Simulation summary

Formula & System & Functional & Remark & Result \\
\hline
amorphous In-Ga oxide (In:Ga = 1:2) & In atom (with a share of the trapped electrons; neighbours O at 2.08, 2.23, 2.41 and 2.51 Å; nearest metal Ga at 2.69 Å; 1.58 Å from the defect) at an O vacancy holding one H (charge -1; as H on metal; the missing O was bonded to 1 In and 2 Ga; nearest metals Ga at 1.5 Å, In at 1.6 Å, Ga at 2.3 Å, Ga at 3.3 Å and In at 3.4 Å) & LAK on r2SCAN geometries & such values missed their lab check, which had only other elements; a learned potential made the glass; metals trap two of the electrons, and in HSE06 such forms are almost never as stable as charge +1; the sign means little, as η is near 1 & ¹¹⁵In quadrupolar coupling constant C_Q 326 MHz; asymmetry parameter of the nuclear quadrupole interaction 0.96 \\
non-crystalline In-Zn oxide of metal composition In:Zn = 1:2 & In atom (bonded to 6 O; to 5 O without the defect; 3.42 Å from the defect) at an O vacancy (charge +2; the missing O was bonded to 1 In and 3 Zn; nearest metals Zn at 2.3 Å, In at 2.4 Å, Zn at 2.8 Å, Zn at 2.9 Å and Zn at 3.0 Å) & LAK on r2SCAN geometries & such values missed their lab check, which had only other elements; a learned potential made the glass; the sign means little, as η is near 1 & ¹¹⁵In quadrupolar coupling constant C_Q -279 MHz \\
amorphous In-Ga oxide (In:Ga = 1:1) & In atom (bonded to 5 O; 2.65 Å from the defect) at interstitial H (charge +1; as a hydroxyl; nearest metals Ga at 2.5 Å, In at 2.6 Å, In at 2.9 Å, Ga at 3.1 Å and Ga at 3.2 Å) & LAK on r2SCAN geometries & such values missed their lab check, which had only other elements; a learned potential made the glass & ¹¹⁵In quadrupolar coupling constant C_Q 251 MHz \\
amorphous indium gallium zinc oxide with an atomic ratio of In:Ga:Zn = 2:3:1 & In atom (neighbours O at 2.06, 2.07, 2.07, 2.09 and 2.43 Å; nearest metal Ga at 2.94 Å; 2.76 Å from the defect) at interstitial H (charge +1; as a hydroxyl; nearest metals In at 2.5 Å, In at 2.6 Å, In at 2.8 Å, In at 2.9 Å and Ga at 3.1 Å) & LAK on r2SCAN geometries & such values missed their lab check, which had only other elements; a learned potential made the glass & ¹¹⁵In quadrupolar coupling constant C_Q 492 MHz; asymmetry parameter of the nuclear quadrupole interaction 0.37 \\
non-crystalline In-Zn oxide of metal composition In:Zn = 1:1 & In atom (bonded to 5 O; 3.28 Å from the defect) at an O vacancy (charge +2; the missing O was bonded to 2 In and 2 Zn; nearest metals Zn at 2.1 Å, Zn at 2.2 Å, In at 2.3 Å, In at 2.8 Å and In at 3.3 Å) & HSE06 on r2SCAN geometries & such values missed their lab check, which had only other elements; a learned potential made the glass & ¹¹⁵In quadrupolar coupling constant C_Q 328 MHz \\
amorphous In-Ga oxide (In:Ga = 3:1) & In atom (bonded to 6 O; 3.48 Å from the defect) at an O vacancy holding one H (charge +1; as H on metal; the missing O was bonded to 3 In and 1 Ga; nearest metals In at 2.0 Å, In at 2.1 Å, Ga at 2.1 Å, In at 2.7 Å and Ga at 3.7 Å) & LAK on r2SCAN geometries & such values missed their lab check, which had only other elements; a learned potential made the glass & ¹¹⁵In quadrupolar coupling constant C_Q -149 MHz \\
non-crystalline In-Zn oxide of metal composition In:Zn = 5:1 & In atom (bonded to 6 O at 2.10 to 2.42 Å), defect-free, quenched sample 5 & LAK on r2SCAN geometries & such values missed their lab check, which had only other elements; a learned potential made the glass; the sign means little, as η is near 1 & ¹¹⁵In quadrupolar coupling constant C_Q 173 MHz \\
amorphous indium gallium zinc oxide with an atomic ratio of In:Ga:Zn = 2:1:3 & In atom (bonded to 5 O; 2.47 Å from the defect) at an O vacancy with two H 3.6 and 3.9 Å away (charge +2; as one H on metal and a hydroxyl; the missing O was bonded to 1 In and 3 Zn; the metals nearest to the vacant site are Zn at 1.7 Å, Zn at 2.2 Å, Zn at 2.2 Å, In at 2.5 Å and Zn at 3.0 Å) & HSE06 on r2SCAN geometries & such values missed their lab check, which had only other elements; a learned potential made the glass & ¹¹⁵In quadrupolar coupling constant C_Q 405 MHz \\
amorphous indium gallium zinc oxide with an atomic ratio of In:Ga:Zn = 3:1:1 & In atom (bonded to 6 O; 3.30 Å from the defect) at an O vacancy with one H 2.9 Å away (charge -1; as H on metal; the missing O was bonded to 2 In, 1 Ga and 1 Zn; the metals nearest to the vacant site are Ga at 1.4 Å, In at 2.0 Å, In at 2.2 Å, Zn at 2.4 Å and Ga at 3.2 Å) & DFT-r2SCAN & such values missed their lab check, which had only other elements; a learned potential made the glass; the structure isn't a minimum in HSE06; it may ionize in a larger cell; metals trap two of the electrons, and in HSE06 such forms are almost never as stable as charge +1 & ¹¹⁵In quadrupolar coupling constant C_Q -187 MHz; asymmetry parameter of the nuclear quadrupole interaction 0.60 \\
amorphous indium gallium zinc oxide with an atomic ratio of In:Ga:Zn = 2:1:2 & In atom (bonded to 6 O; 3.86 Å from the defect) at an O vacancy holding one H (charge +1; as H on metal; the missing O was bonded to 2 Ga and 1 Zn; nearest metals Ga at 1.7 Å, Zn at 2.1 Å, Ga at 2.8 Å, Zn at 2.9 Å and In at 3.4 Å) & LAK on r2SCAN geometries & such values missed their lab check, which had only other elements; a learned potential made the glass; includes a lasting rearrangement of the glass & ¹¹⁵In quadrupolar coupling constant C_Q 199 MHz \\
amorphous In-Ga-Zn oxide (In:Ga:Zn = 4:1:1) & In atom (bonded to 6 O at 2.09 to 2.45 Å), defect-free, quenched sample 5 & LAK on r2SCAN geometries & such values missed their lab check, which had only other elements; a learned potential made the glass & ¹¹⁵In quadrupolar coupling constant C_Q -206 MHz \\
glassy In$_2$O$_3$ & In atom (bonded to 5 O at 2.07 to 2.32 Å), defect-free, quenched sample 5 & LAK on r2SCAN geometries & such values missed their lab check, which had only other elements; a learned potential made the glass; the sign means little, as η is near 1 & ¹¹⁵In quadrupolar coupling constant C_Q 96 MHz \\